Simulation summary

S vacancy near the interface of amorphous HfO$_2$ on single-layer WS$_2$, depth 1.5 Å in the WS$_2$ monolayer from interface 2, 3 W neighbours
functional: HSE06+D3(BJ)
remark: one site in one model; this method missed its lab check
ε(0/-1) − E$_{VBM}$ (monolayer WS$_2$): 1.53 eV
transition level below conduction band of monolayer WS2 (0/-1): 0.54 eV
Fermi level above the amorphous HfO$_2$ VBM at which charge states 0 and -1 have equal formation energy: 2.88 eV
E$_{CBM}$(a-HfO$_2$) − ε(0/-1): 2.67 eV